The (Y_Al–Y_Al) defect complex in wurtzite aluminum nitride (P63mc, #186) was studied in r²SCAN, where its lowest total energy found for defects 4.37 Å apart minus that of the nearest pair in the 0 charge state equals -0.18 eV.
Within DD-RSH-CAM, a Li_Mg center in chalcopyrite magnesium silicon phosphide (I-42d, #122) (remark: further charges may be stable) is found to have a trap level E_t − E_v (0/-1) of 0.48 eV and a trap depth E_c − E_t (0/-1) of 1.70 eV.